{"formula": "orthorhombic Sn2Si2CGe3", "sg": "Amm2", "xc": "GGA-PBEsol", "remark": "doubtful: the k-mesh, or the interpolation on it, may be too coarse", "electronic DOS in a window of about ±0.2 eV centered on the Fermi energy [states/eV per atom]": 0.171}
{"formula": "Ge2C", "sg": "I-4m2", "case": "on the lattice of Si2C", "xc": "vdW-DF-cx", "electronic DOS in a window of about ±0.2 eV centered on the Fermi energy [states/eV per atom]": 0.169}
{"formula": "cubic Nb6ReAl", "sg": "Pm-3", "xc": "HSE", "electronic DOS in a window of about ±0.2 eV centered on the Fermi energy [states/eV per atom]": 0.408}
{"formula": "cubic ScCo4Zn", "sg": "F-43m", "case": "uniaxially strained by +4.5% along [111], zero transverse strain", "xc": "HSE", "electronic DOS in a window of about ±0.2 eV centered on the Fermi energy [states/eV per atom]": 0.353, "spin polarization near the Fermi level [%]": 19.56, "largest atomic spin magnetic moment [μB]": 2.019, "E_strained − E_unstrained [meV/atom]": 13.10, "σ_uniaxial (tensile > 0) [GPa]": 6.651}